monoclinic BaCuCoF₆ (100) (No. 5), slab thickness = 8.4 Å
functional: HISS
calculated energy gap: 2.7 eV

monoclinic CrMo₂C₂ (No. 12)
functional: HSE12
calculated energy gap: 0.0 eV

tetragonal Mg₄Pd₅Au (110) (No. 123), slab thickness = 6.8 Å
functional: HSE06 hybrid DFT
calculated energy gap: 0.0 eV

tetragonal indium phosphide (001) (No. 136), slab thickness = 14.6 Å
functional: DFT (PBEsol)
calculated energy gap: 0.7 eV
measured: bulk InP (sphalerite, F-43m): band gap = 1.35 eV (at Γ)

TlSe-type In₀.₅Ga₀.₅Se
functional: HISS
calculated energy gap: 0.0 eV

trigonal AuInSb (112̄0) (No. 156), slab thickness = 6.1 Å
functional: SOGGA
calculated energy gap: 0.0 eV

NbPd4 (I4/m), (100) surface, 9.4 Å film
functional: r2SCAN+rVV10
calculated energy gap: 0.0 eV

Ba2HoNbO6 (Fm-3m)
functional: HSE06 hybrid DFT
calculated energy gap: 4.5 eV